Relaxed structures from a DFT study of these cases:
- an N dangling bond (backed by two Si) with S in place of the N near the interface of Si3N4 on the polar faces of GaN
- an N dangling bond (backed by two Si) near the interface of Si3N4 on the polar faces of GaN

They can include metastable forms and reference structures, such as a clean host or a free molecule. Learned potentials proposed many of the starting structures, and made any amorphous part.

A periodic cell (Ga75H20N145SSi50, charge +2), relaxed in r2SCAN:
291
Lattice="11.4786 0 0 -0.4415 11.4701 0 -0.2932 -0.2245 23.9293" pbc="T T T"
H 7.265 10.269 0.025
N 10.147 1.241 0.446
N 0.01 6.655 0.582
N 9.173 4.415 0.7
N 1.674 0.436 0.845
N 6.981 1.97 0.797
N 6.118 4.984 0.775
N 2.156 8.86 0.837
N 10.525 9.642 0.793
N 4.283 11.104 0.77
N 3.829 2.718 0.853
N 0.746 3.574 0.865
N 3.043 5.778 0.874
N 8.289 7.36 0.943
N 5.251 8.082 0.899
N 7.406 10.404 1.014
Ga 8.725 2.504 1.258
Ga 9.22 10.977 1.321
Ga 6.519 0.274 1.439
Ga 0.392 1.681 1.368
Ga 5.683 3.173 1.42
Ga 10.935 4.885 1.443
Ga 4.738 6.266 1.423
Ga 1.776 7.035 1.382
Ga 10.114 7.854 1.373
Ga 0.83 10.185 1.391
Ga 3.357 0.905 1.466
Ga 2.573 4.09 1.484
Ga 7.831 5.565 1.474
Ga 3.906 9.346 1.488
Ga 6.983 8.615 1.569
N 0.35 1.735 3.346
N 8.788 2.5 3.274
N 10.096 7.842 3.328
N 9.212 10.933 3.3
N 6.525 0.19 3.398
N 3.467 0.941 3.416
N 5.646 3.253 3.38
N 2.565 3.995 3.423
N 10.959 4.829 3.358
N 7.865 5.543 3.392
N 4.806 6.31 3.393
N 1.687 7.083 3.365
N 3.903 9.36 3.412
N 0.809 10.118 3.368
N 6.993 8.606 3.472
Ga 1.675 0.443 3.99
Ga 10.084 1.23 3.988
Ga 7.006 1.987 3.956
Ga 3.894 2.725 4.035
Ga 0.795 3.503 4.001
Ga 9.202 4.261 3.986
Ga 6.093 5.024 4.025
Ga 3.018 5.8 3.99
Ga -0.058 6.598 4.025
Ga 8.342 7.328 4.022
Ga 2.117 8.855 4.021
Ga 10.523 9.642 3.976
Ga 7.449 10.42 4.002
Ga 5.22 8.076 4.058
Ga 4.338 11.149 4.056
N 7.005 1.971 5.934
N 9.213 4.26 5.939
N 10.526 9.629 5.937
N 1.687 0.44 5.974
N 10.09 1.207 5.955
N 3.899 2.723 5.996
N 0.808 3.496 5.962
N 6.111 5.016 5.971
N 3.02 5.786 5.959
N -0.067 6.566 5.974
N 8.34 7.327 5.965
N 5.223 8.074 5.997
N 2.13 8.854 5.975
N 7.452 10.396 5.959
N 4.341 11.142 6.011
Ga 6.564 0.19 6.586
Ga 3.445 0.945 6.62
Ga 0.373 1.718 6.609
Ga 8.764 2.477 6.574
Ga 5.674 3.228 6.584
Ga 2.572 4.008 6.598
Ga 10.977 4.773 6.589
Ga 7.882 5.536 6.56
Ga 4.779 6.28 6.602
Ga 1.712 7.063 6.595
Ga 10.1 7.859 6.596
Ga 7.001 8.605 6.57
Ga 3.893 9.346 6.603
Ga 0.805 10.125 6.605
Ga 9.216 10.893 6.597
N 8.766 2.474 8.53
N 10.997 4.764 8.548
N 7.881 5.538 8.503
N 1.725 7.052 8.547
N 6.998 8.596 8.521
N 6.561 0.167 8.56
N 3.45 0.935 8.617
N 0.385 1.709 8.593
N 5.671 3.215 8.551
N 2.579 3.991 8.573
N 4.784 6.256 8.56
N 10.111 7.874 8.551
N 3.898 9.32 8.554
N 0.818 10.109 8.586
N 9.223 10.882 8.563
Ga 9.209 4.276 9.118
Ga -0.052 6.573 9.133
Ga 8.338 7.325 9.113
Ga 5.242 8.045 9.136
Ga 4.348 11.091 9.135
Ga 1.67 0.405 9.228
Ga 10.083 1.199 9.179
Ga 7.009 1.957 9.161
Ga 3.908 2.742 9.185
Ga 0.832 3.491 9.238
Ga 6.136 4.998 9.151
Ga 3.015 5.767 9.215
Ga 2.138 8.822 9.21
Ga 7.461 10.36 9.169
Ga 10.545 9.643 9.267
N 9.205 4.309 11.046
N 8.351 7.339 11.034
N 10.072 1.206 11.121
N 7.018 1.938 11.131
N 6.148 4.953 11.117
N -0.053 6.603 11.058
N 5.252 7.998 11.081
N 7.455 10.349 11.143
N 4.314 11.038 11.122
N 3.914 2.713 11.218
N 3.011 5.735 11.188
N 2.158 8.782 11.173
N 1.688 0.378 11.262
N 0.837 3.497 11.251
N 10.567 9.699 11.305
Ga 3.472 0.896 11.522
Ga 10.959 4.842 11.647
Ga 6.536 0.133 11.67
Ga 8.799 2.534 11.684
Ga 5.714 3.187 11.746
Ga 7.887 5.591 11.712
Ga 4.804 6.206 11.716
Ga 10.094 7.86 11.725
Ga 7.008 8.548 11.692
Ga 3.935 9.215 11.747
Ga 1.674 7.002 11.817
Ga 0.333 1.694 11.851
Ga 9.156 10.958 11.852
Ga 2.593 3.996 11.965
Ga 0.925 10.032 11.991
H 0.181 1.562 13.389
N 6.25 0.073 13.507
N 8.996 2.913 13.541
N 10.78 5.182 13.581
N 8.075 5.732 13.638
N 4.984 6.042 13.636
N 10 7.793 13.628
N 6.982 8.234 13.584
N 4.069 8.622 13.739
H 3.61 1.389 13.8
N 1.419 7.027 13.756
N 9.128 -0.056 13.913
N 5.678 3.119 13.896
N 3.004 4.05 13.907
N 1.574 9.71 13.92
H -0.023 4.525 13.992
H 6.634 3.466 14.068
Si 9.157 4.537 14.085
Si 8.404 7.381 14.147
H 4.265 9.549 14.144
Si 5.503 7.561 14.197
Si -0.224 6.804 14.27
H 0.425 2.723 14.437
Si 4.589 4.575 14.375
Si 2.394 8.255 14.477
H 9.434 10.929 14.48
Si 5.912 1.389 14.564
Si 7.073 11.123 14.598
Si 8.985 1.665 14.692
N 1.597 0.702 15.207
N 0.525 3.442 15.161
Si 0.869 10.497 15.192
Si 3.255 1.116 15.252
N 7.439 1.332 15.337
Si 2.104 3.965 15.345
N 10.683 10.673 15.662
N 4.822 0.538 15.755
N 9.189 4.294 15.759
N 10.2 1.826 15.915
N 5.695 7.621 15.906
N 8.466 7.829 15.85
N 6.619 10.148 15.899
N -0.393 6.78 16.022
N 4.638 4.662 16.1
Si 10.608 3.468 16.218
N 2.811 8.017 16.172
Si 0.029 0.826 16.285
N 3.042 2.581 16.252
H 8.99 5.084 16.36
Si 7.045 8.56 16.443
N 1.949 5.281 16.451
N 1.261 10.002 16.836
Si 9.792 7.571 16.904
Si 4.386 7.965 16.894
Si 5.327 10.893 16.88
H 6.404 2.095 17.109
Si 4.477 3.298 17.144
Si 3.467 5.449 17.21
Si 0.473 5.78 17.196
Si -0.38 10.185 17.278
N 4.236 9.645 17.439
S 2.108 1.708 17.52
N 11.071 4.237 17.646
Si 2.502 9.201 17.574
N 5.645 2.302 17.762
H 6.805 6.034 17.844
N 10.277 8.914 17.927
N -0.141 0.277 18.003
N 9.383 6.437 18.106
N 4.114 6.732 18.097
N 6.872 0.122 18.155
N 7.069 8.765 18.15
N 3.523 4.134 18.296
H 8.809 2.145 18.578
N 0.584 6.778 18.616
Si 7.912 5.989 18.813
Si 7.377 10.356 18.876
N 9.675 2.216 19.109
Si 2.605 3.005 19.12
Si 10.056 3.91 19.09
Si 5.941 1.24 19.182
N 8.343 4.42 19.348
N 2.106 8.89 19.302
Si 10.372 0.686 19.422
Si 10.539 6.549 19.4
N 8.972 10.684 19.498
Si 10.097 9.314 19.634
Si 6.492 8.137 19.732
Si 4.28 6.294 19.849
N 4.959 -0.044 19.93
Si 1.594 7.319 19.956
N 3.795 2.327 20.085
N 1.242 3.141 20.096
N 10.888 5.026 20.118
N 5.43 4.902 20.186
N 2.555 5.916 20.298
N 7.481 6.868 20.257
N 9.867 7.807 20.332
N 4.88 7.946 20.277
N 6.626 9.775 20.31
N 2.114 0.39 20.419
N 6.395 2.466 20.379
Si 7.116 4.037 20.462
Si 1.697 10.12 20.529
N -0.033 9.911 20.571
Si 1.062 4.758 20.709
Si 3.745 0.757 20.775
Si 4.902 3.363 20.774
Si 4.759 9.756 20.801
N 10.975 0.947 21.144
Si 1.103 1.621 21.093
H -0.404 10.701 21.116
Si 8.668 7.397 21.492
H 0.133 8.26 21.525
N 0.678 7.398 21.577
N 3.104 9.937 21.633
Si 7.234 10.123 21.92
N 8.34 0.31 22.147
N 7.356 4.304 22.191
N 8.167 8.77 22.33
N 4.046 0.963 22.449
N 4.5 3.642 22.419
N 0.744 4.879 22.398
N 9.521 6.06 22.392
N 5.497 10.174 22.389
H 7.545 0.849 22.515
Si 9.784 1.274 22.516
N 10.114 3.053 22.528
N 1.656 2.314 22.572
H 5.484 6.126 22.574
Si -0.197 6.285 22.705
Si 8.959 4.414 22.86
Si 5.774 4.73 22.959
Si 4.023 10.855 22.952
Si 3.409 2.418 23.067
Si 0.36 3.373 23.079
H 1.911 8.627 23.744
H 10.161 9.397 23.701
H 5.002 7.905 23.808
H 7.944 7.279 23.861

A periodic cell (Ga75H20N145SSi50, charge +1, net moment 1 μB), relaxed in HSE06:
291
Lattice="11.4786 0 0 -0.4415 11.4701 0 -0.2932 -0.2245 23.9293" pbc="T T T"
H 7.258 10.288 0.027
N 10.163 1.239 0.444
N 0.029 6.645 0.554
N 9.189 4.414 0.691
N 6.996 1.969 0.816
N 0.763 3.577 0.849
N 6.144 4.99 0.789
N 2.169 8.861 0.843
N 10.541 9.644 0.795
N 4.306 11.088 0.787
N 1.689 0.438 0.856
N 3.84 2.722 0.858
N 3.059 5.781 0.888
N 8.31 7.364 0.939
N 5.268 8.08 0.909
N 7.421 10.404 1.014
Ga 8.74 2.505 1.26
Ga 9.234 10.976 1.325
Ga 0.407 1.685 1.366
Ga 5.697 3.177 1.423
Ga 10.952 4.884 1.429
Ga 4.754 6.266 1.433
Ga 1.785 7.035 1.379
Ga 10.136 7.852 1.366
Ga 0.844 10.188 1.399
Ga 6.536 0.273 1.456
Ga 3.376 0.905 1.464
Ga 2.585 4.091 1.484
Ga 7.856 5.57 1.477
Ga 3.919 9.337 1.504
Ga 7.001 8.617 1.572
N 0.357 1.742 3.341
N 8.8 2.506 3.274
N 10.969 4.834 3.346
N 10.108 7.847 3.323
N 9.222 10.938 3.302
N 6.536 0.194 3.406
N 3.477 0.946 3.412
N 5.657 3.259 3.38
N 2.571 4.001 3.421
N 7.879 5.549 3.393
N 4.817 6.314 3.398
N 1.693 7.088 3.361
N 3.911 9.361 3.421
N 0.817 10.123 3.369
N 7.004 8.611 3.473
Ga 1.684 0.45 3.989
Ga 10.094 1.236 3.993
Ga 7.015 1.994 3.962
Ga 3.903 2.732 4.034
Ga 0.803 3.508 4.003
Ga 9.214 4.266 3.989
Ga 6.105 5.028 4.028
Ga 3.025 5.805 3.991
Ga -0.05 6.601 4.025
Ga 8.354 7.334 4.026
Ga 2.123 8.86 4.028
Ga 10.533 9.647 3.981
Ga 7.458 10.425 4.011
Ga 5.231 8.081 4.065
Ga 4.346 11.154 4.06
N 7.008 1.979 5.934
N 9.217 4.268 5.939
N 10.53 9.639 5.939
N 1.689 0.45 5.963
N 10.095 1.216 5.956
N 3.902 2.735 5.985
N 0.81 3.504 5.959
N 6.115 5.025 5.97
N 3.022 5.797 5.955
N -0.064 6.575 5.97
N 8.345 7.336 5.965
N 5.227 8.086 5.998
N 2.131 8.865 5.977
N 7.455 10.406 5.963
N 4.344 11.151 6.004
Ga 6.561 0.2 6.595
Ga 3.447 0.956 6.62
Ga 0.381 1.724 6.62
Ga 8.765 2.485 6.581
Ga 5.674 3.236 6.591
Ga 2.577 4.015 6.601
Ga 10.981 4.781 6.592
Ga 7.885 5.545 6.565
Ga 4.783 6.29 6.603
Ga 1.714 7.075 6.597
Ga 10.104 7.87 6.601
Ga 7.005 8.615 6.576
Ga 3.896 9.361 6.612
Ga 0.81 10.143 6.617
Ga 9.218 10.904 6.604
N 8.761 2.485 8.534
N 5.665 3.225 8.546
N 10.993 4.777 8.546
N 7.879 5.552 8.503
N 1.719 7.069 8.542
N 6.996 8.61 8.521
N 6.549 0.179 8.56
N 3.446 0.952 8.579
N 0.39 1.716 8.595
N 2.578 4.004 8.564
N 4.785 6.273 8.554
N 10.109 7.889 8.552
N 3.894 9.34 8.553
N 0.818 10.133 8.591
N 9.217 10.896 8.565
Ga 9.205 4.288 9.119
Ga -0.055 6.587 9.136
Ga 8.335 7.34 9.117
Ga 5.235 8.065 9.137
Ga 10.088 1.214 9.181
Ga 6.996 1.966 9.169
Ga 3.896 2.734 9.209
Ga 0.833 3.501 9.235
Ga 6.128 5.005 9.151
Ga 3.013 5.781 9.205
Ga 2.135 8.841 9.211
Ga 7.448 10.379 9.171
Ga 4.319 11.124 9.166
Ga 1.705 0.428 9.273
Ga 10.546 9.663 9.271
N 9.197 4.324 11.045
N 8.342 7.357 11.035
N 10.064 1.226 11.123
N 6.996 1.946 11.139
N 6.14 4.967 11.11
N -0.063 6.616 11.059
N 5.245 8.019 11.08
N 7.438 10.366 11.14
N 4.28 11.069 11.109
N 3.897 2.732 11.178
N 0.829 3.513 11.239
N 3.004 5.77 11.166
N 2.147 8.803 11.171
N 1.713 0.407 11.26
N 10.554 9.719 11.306
Ga 10.956 4.849 11.643
Ga 6.492 0.133 11.668
Ga 8.776 2.548 11.676
Ga 5.673 3.198 11.74
Ga 7.874 5.604 11.705
Ga 4.797 6.226 11.708
Ga 10.087 7.878 11.725
Ga 6.997 8.565 11.695
Ga 3.929 9.255 11.733
Ga 3.488 0.932 11.846
Ga 0.348 1.695 11.836
Ga 1.668 7.027 11.811
Ga 9.134 10.98 11.838
Ga 2.603 4.016 11.918
Ga 0.924 10.076 11.974
H 3.718 1.087 13.446
H 0.191 1.543 13.384
N 6.168 0.002 13.505
N 8.937 2.935 13.531
N 10.777 5.178 13.581
N 8.069 5.751 13.627
N 4.994 6.061 13.62
N 9.987 7.794 13.627
N 6.972 8.252 13.591
N 1.398 7.066 13.746
N 4.049 8.639 13.737
N 2.966 4.174 13.849
N 9.053 -0.026 13.907
N 5.594 3.104 13.884
N 1.55 9.747 13.925
H -0.037 4.516 13.997
H 6.562 3.386 14.083
Si 9.14 4.551 14.072
Si 8.391 7.39 14.142
H 4.249 9.571 14.125
Si 5.487 7.579 14.192
Si -0.234 6.808 14.26
Si 4.566 4.606 14.372
Si 5.721 1.33 14.52
H 0.433 2.678 14.452
Si 2.376 8.288 14.469
H 9.354 10.954 14.459
Si 7 11.138 14.591
Si 8.869 1.69 14.676
N 0.529 3.4 15.169
Si 0.841 10.511 15.2
N 7.306 1.34 15.279
Si 2.12 3.943 15.307
N 1.524 0.73 15.377
N 10.635 10.631 15.634
N 9.182 4.307 15.742
N 4.729 0.477 15.783
N 10.112 1.83 15.878
N 5.682 7.629 15.905
N 8.454 7.827 15.851
N 6.6 10.154 15.908
Si 3.092 1.067 15.973
N 3.231 2.722 15.981
N -0.405 6.77 16.012
N 4.673 4.754 16.105
Si -0.105 0.782 16.233
Si 10.59 3.456 16.184
N 2.801 8.017 16.167
H 9.007 5.098 16.346
N 1.94 5.263 16.431
Si 7.031 8.565 16.434
N 1.218 9.947 16.829
Si 9.787 7.563 16.893
Si 4.371 7.941 16.896
Si 5.299 10.868 16.887
H 6.401 2.051 17.07
Si 4.498 3.302 17.053
Si 3.446 5.409 17.213
Si 0.468 5.757 17.169
Si -0.416 10.181 17.262
N 4.219 9.613 17.467
N 11.057 4.215 17.619
Si 2.482 9.167 17.566
N 5.666 2.317 17.73
H 6.803 6.049 17.85
N -0.208 0.296 17.943
N 10.258 8.907 17.923
S 2.589 0.986 18.043
N 9.392 6.426 18.097
N 4.079 6.706 18.102
N 7.064 8.766 18.147
N 6.849 0.114 18.158
N 3.49 4.03 18.24
H 8.766 2.152 18.629
N 0.588 6.763 18.59
Si 7.921 5.994 18.806
Si 7.369 10.354 18.87
N 9.656 2.216 19.114
Si 2.668 2.838 19.072
Si 10.057 3.902 19.064
Si 5.935 1.264 19.166
N 8.351 4.429 19.344
N 2.112 8.863 19.308
Si 10.364 0.688 19.402
Si 10.553 6.532 19.384
N 8.973 10.678 19.495
Si 10.1 9.306 19.625
Si 6.497 8.131 19.723
Si 4.275 6.292 19.838
Si 1.594 7.287 19.933
N 4.997 -0.03 19.977
N 1.26 3.077 20.007
N 10.913 5.001 20.087
N 3.781 2.346 20.227
N 5.423 4.915 20.191
N 2.554 5.883 20.271
N 7.494 6.867 20.253
N 9.887 7.794 20.322
N 4.888 7.941 20.27
N 6.636 9.764 20.312
N 6.395 2.491 20.362
N 2.151 0.353 20.519
Si 7.117 4.056 20.452
N -0.018 9.915 20.541
Si 1.723 10.08 20.549
Si 1.095 4.706 20.649
Si 3.791 0.752 20.842
Si 4.915 3.385 20.808
Si 4.786 9.757 20.807
N 10.989 0.944 21.131
Si 1.116 1.625 21.082
H -0.383 10.714 21.073
N 0.688 7.381 21.547
Si 8.686 7.386 21.478
H 0.135 8.234 21.491
N 3.14 9.92 21.649
Si 7.261 10.107 21.916
N 8.366 0.293 22.152
N 7.371 4.308 22.183
N 0.763 4.856 22.348
N 8.193 8.756 22.321
N 9.541 6.045 22.37
N 5.528 10.156 22.4
H 7.57 0.827 22.515
N 4.078 0.947 22.509
Si 9.805 1.266 22.514
N 10.129 3.043 22.527
N 4.543 3.645 22.458
N 1.677 2.322 22.554
H 5.514 6.128 22.585
Si -0.177 6.261 22.668
Si 8.977 4.407 22.85
Si 5.806 4.734 22.976
Si 4.057 10.833 22.974
Si 3.434 2.421 23.071
Si 0.377 3.369 23.063
H 10.178 9.401 23.706
H 5.014 7.903 23.821
H 1.93 8.635 23.753
H 7.966 7.287 23.859

A periodic cell (Ga75H20N145SSi50), relaxed in HSE06:
291
Lattice="11.4786 0 0 -0.4415 11.4701 0 -0.2932 -0.2245 23.9293" pbc="T T T"
H 7.242 10.315 0.03
N 10.166 1.245 0.449
N 0.032 6.648 0.545
N 9.189 4.419 0.688
N 7.001 1.975 0.827
N 6.145 4.995 0.78
N 2.173 8.868 0.842
N 10.545 9.65 0.793
N 4.315 11.088 0.802
N 1.694 0.446 0.867
N 3.845 2.73 0.864
N 0.763 3.586 0.852
N 3.061 5.787 0.89
N 8.313 7.371 0.933
N 5.271 8.086 0.908
N 7.425 10.413 1.016
Ga 8.746 2.511 1.258
Ga 9.237 10.985 1.321
Ga 0.41 1.694 1.363
Ga 5.7 3.185 1.42
Ga 10.952 4.893 1.424
Ga 4.759 6.27 1.425
Ga 1.785 7.041 1.371
Ga 10.139 7.857 1.357
Ga 0.848 10.195 1.396
Ga 6.538 0.28 1.462
Ga 3.385 0.911 1.462
Ga 2.586 4.096 1.48
Ga 7.857 5.577 1.467
Ga 3.922 9.34 1.508
Ga 7.005 8.626 1.566
N 0.359 1.751 3.341
N 8.804 2.515 3.275
N 10.97 4.844 3.344
N 10.111 7.856 3.317
N 9.225 10.946 3.301
N 6.539 0.202 3.412
N 3.482 0.954 3.413
N 5.66 3.269 3.379
N 2.573 4.01 3.419
N 7.882 5.559 3.386
N 4.82 6.323 3.393
N 1.695 7.098 3.357
N 3.914 9.368 3.424
N 0.82 10.13 3.369
N 7.008 8.62 3.469
Ga 1.687 0.459 3.986
Ga 10.097 1.245 3.993
Ga 7.019 2.004 3.96
Ga 3.906 2.741 4.032
Ga 0.805 3.518 4.001
Ga 9.216 4.276 3.986
Ga 6.108 5.037 4.025
Ga 3.028 5.815 3.985
Ga -0.048 6.61 4.021
Ga 8.357 7.343 4.021
Ga 2.125 8.868 4.027
Ga 10.535 9.655 3.979
Ga 7.462 10.434 4.011
Ga 5.235 8.088 4.063
Ga 4.349 11.163 4.061
N 7.011 1.991 5.932
N 9.219 4.279 5.936
N 3.025 5.809 5.95
N 10.532 9.65 5.937
N 1.691 0.461 5.96
N 10.097 1.227 5.955
N 3.905 2.746 5.981
N 0.812 3.515 5.955
N 6.119 5.037 5.965
N -0.063 6.587 5.965
N 8.348 7.347 5.961
N 5.231 8.097 5.995
N 2.133 8.877 5.974
N 7.459 10.416 5.961
N 4.347 11.161 6.003
Ga 6.564 0.211 6.596
Ga 3.449 0.968 6.619
Ga 0.384 1.735 6.619
Ga 8.767 2.496 6.582
Ga 5.677 3.247 6.59
Ga 2.58 4.027 6.598
Ga 10.983 4.793 6.591
Ga 7.888 5.557 6.565
Ga 4.787 6.302 6.601
Ga 1.716 7.087 6.595
Ga 10.107 7.881 6.602
Ga 7.008 8.626 6.577
Ga 3.899 9.372 6.611
Ga 0.812 10.154 6.618
Ga 9.221 10.914 6.607
N 8.763 2.498 8.532
N 5.669 3.238 8.54
N 10.995 4.791 8.541
N 7.881 5.565 8.501
N 4.79 6.287 8.548
N 1.719 7.084 8.536
N 6.999 8.623 8.519
N 3.896 9.353 8.549
N 6.552 0.193 8.557
N 3.449 0.965 8.574
N 0.392 1.729 8.591
N 2.58 4.019 8.556
N 10.111 7.903 8.55
N 0.82 10.146 8.588
N 9.22 10.908 8.564
Ga 9.208 4.301 9.121
Ga -0.052 6.6 9.137
Ga 8.337 7.353 9.12
Ga 5.237 8.079 9.141
Ga 10.09 1.227 9.184
Ga 6.997 1.98 9.174
Ga 3.899 2.75 9.21
Ga 0.836 3.515 9.235
Ga 6.13 5.017 9.155
Ga 3.016 5.798 9.201
Ga 2.137 8.855 9.215
Ga 7.45 10.393 9.177
Ga 4.322 11.138 9.167
Ga 1.708 0.441 9.274
Ga 10.549 9.677 9.279
N 9.2 4.337 11.044
N 8.345 7.371 11.035
N 10.065 1.239 11.121
N 6.996 1.961 11.138
N 6.142 4.98 11.107
N 3.007 5.796 11.148
N -0.061 6.63 11.057
N 5.247 8.036 11.079
N 7.44 10.381 11.142
N 4.283 11.083 11.102
N 3.897 2.752 11.166
N 0.831 3.528 11.229
N 2.15 8.822 11.169
N 1.717 0.422 11.252
N 10.556 9.735 11.309
Ga 10.96 4.862 11.646
Ga 6.491 0.149 11.678
Ga 8.776 2.561 11.679
Ga 7.874 5.616 11.709
Ga 4.799 6.241 11.713
Ga 10.09 7.892 11.731
Ga 6.999 8.579 11.701
Ga 3.932 9.272 11.742
Ga 3.492 0.953 11.845
Ga 0.353 1.711 11.833
Ga 5.669 3.211 11.758
Ga 1.673 7.044 11.813
Ga 2.606 4.045 11.92
Ga 9.134 10.996 11.853
Ga 0.932 10.094 11.987
H 3.735 1.095 13.427
H 0.197 1.54 13.375
N 6.159 0.007 13.507
N 8.942 2.945 13.53
N 10.788 5.187 13.579
N 8.078 5.76 13.625
N 5.011 6.074 13.615
N 9.987 7.803 13.628
N 6.974 8.262 13.592
N 1.393 7.1 13.738
N 4.051 8.658 13.736
N 2.948 4.251 13.805
N 9.047 -0.014 13.909
N 5.586 3.115 13.866
N 1.553 9.778 13.923
H -0.025 4.526 14.002
H 6.551 3.392 14.08
Si 9.149 4.561 14.07
Si 8.391 7.398 14.146
H 4.252 9.588 14.129
Si 5.487 7.589 14.196
Si -0.229 6.819 14.26
Si 4.546 4.622 14.367
Si 5.683 1.332 14.532
H 0.441 2.663 14.452
Si 2.374 8.312 14.473
H 9.348 10.969 14.468
Si 6.99 11.156 14.598
Si 8.86 1.703 14.683
N 0.543 3.399 15.154
Si 0.841 10.536 15.205
N 7.293 1.355 15.273
Si 2.158 3.912 15.274
N 1.51 0.75 15.409
N 10.625 10.638 15.63
N 9.197 4.314 15.737
N 4.713 0.462 15.79
N 10.11 1.836 15.878
N 3.293 2.716 15.878
N 5.68 7.638 15.907
N 8.452 7.829 15.853
N 6.601 10.163 15.911
N -0.403 6.768 16.009
Si 3.069 1.096 16.072
N 4.68 4.773 16.104
Si -0.102 0.787 16.236
Si 10.607 3.457 16.171
N 2.8 8.026 16.162
H 9.026 5.1 16.348
N 1.946 5.247 16.412
Si 7.029 8.573 16.436
N 1.199 9.914 16.812
Si 9.789 7.561 16.892
Si 4.36 7.929 16.898
Si 5.28 10.869 16.883
Si 4.482 3.281 17.001
H 6.399 2.045 17.079
Si 3.442 5.375 17.215
Si 0.485 5.748 17.154
Si -0.422 10.18 17.255
N 4.221 9.6 17.48
N 11.064 4.209 17.613
Si 2.479 9.182 17.574
N 5.659 2.321 17.727
N -0.206 0.294 17.947
H 6.803 6.045 17.852
N 10.25 8.906 17.92
S 2.684 0.836 18.097
N 9.394 6.418 18.092
N 4.064 6.687 18.101
N 6.831 0.108 18.167
N 3.469 3.975 18.222
N 7.066 8.765 18.15
H 8.76 2.143 18.648
N 0.595 6.757 18.581
Si 7.924 5.987 18.804
Si 7.362 10.355 18.875
Si 2.668 2.745 19.035
N 9.658 2.21 19.118
Si 10.063 3.892 19.054
Si 5.908 1.258 19.166
N 8.354 4.423 19.345
N 2.111 8.863 19.322
Si 10.369 0.681 19.404
Si 10.562 6.519 19.373
N 8.97 10.675 19.499
Si 10.1 9.3 19.621
Si 6.498 8.123 19.72
Si 4.272 6.284 19.83
Si 1.599 7.281 19.926
N 5.007 -0.046 20.021
N 1.269 3.038 20.002
N 10.926 4.988 20.078
N 3.777 2.319 20.235
N 5.419 4.908 20.188
N 2.554 5.871 20.268
N 7.498 6.861 20.252
N 9.894 7.781 20.313
N 4.892 7.929 20.27
N 6.641 9.752 20.321
N 6.388 2.486 20.362
Si 7.111 4.047 20.443
N -0.024 9.905 20.544
Si 1.111 4.676 20.629
Si 1.724 10.073 20.586
N 2.145 0.318 20.671
Si 4.903 3.376 20.796
Si 4.792 9.744 20.824
Si 3.788 0.735 20.877
N 10.982 0.939 21.144
Si 1.123 1.606 21.108
H -0.388 10.703 21.078
N 0.692 7.379 21.544
Si 8.694 7.378 21.469
H 0.139 8.233 21.485
N 3.161 9.885 21.682
Si 7.273 10.094 21.92
N 8.37 0.284 22.162
N 7.372 4.304 22.179
N 0.768 4.851 22.335
N 8.211 8.746 22.324
N 9.546 6.037 22.365
N 5.548 10.136 22.423
H 7.568 0.819 22.509
N 4.113 0.947 22.54
Si 9.809 1.264 22.508
N 10.131 3.042 22.533
N 4.54 3.646 22.453
N 1.683 2.332 22.572
H 5.516 6.129 22.579
Si -0.17 6.256 22.65
Si 8.978 4.404 22.842
Si 5.806 4.732 22.962
Si 4.074 10.823 22.984
Si 3.441 2.418 23.073
Si 0.383 3.375 23.062
H 10.181 9.408 23.704
H 5.015 7.917 23.82
H 1.94 8.647 23.752
H 7.97 7.302 23.853
